## Sr2Pt4P3 in I-4m2
r2SCAN results
volume: 18.9 Å³/atom